1. Tl2CaO2 (P-3m1, No. 164): r2SCAN meta-GGA effective electron mass m_n* in the direction of lowest mass 0.58 mₑ, effective electron mass m_n* in the direction of largest mass 4.73 mₑ, electron density-of-states effective mass 2.80 mₑ, energy of the next band above the CBM at the same k-point, relative to the CBM 0.58 eV, minimum CB to CB+1 separation ΔE_min around the CBM 0.40 eV, hole effective mass in the lightest direction 0.94 mₑ
2. CaGeN2 (Pna21): a calculation of effective masses (r²SCAN on LDA's structure, without spin-orbit coupling) effective electron mass m_n* in the direction of lowest mass 0.31 mₑ, effective electron mass m_n* in the direction of largest mass 0.43 mₑ, electron density-of-states effective mass 0.35 mₑ, energy of the next band above the CBM at the same k-point, relative to the CBM 0.88 eV, minimum CB to CB+1 separation ΔE_min around the CBM 0.60 eV, average hole effective mass 2.95 mₑ
3. PdZr2SeS3 (Pm, No. 6): r2SCAN meta-GGA effective electron mass m_n* in the direction of lowest mass 0.43 mₑ, effective electron mass m_n* in the direction of largest mass 1.08 mₑ, electron density-of-states effective mass 0.85 mₑ, energy of the next band above the CBM at the same k-point, relative to the CBM 0.20 eV, minimum CB to CB+1 separation ΔE_min around the CBM 0.12 eV, hole effective mass in the lightest direction 0.49 mₑ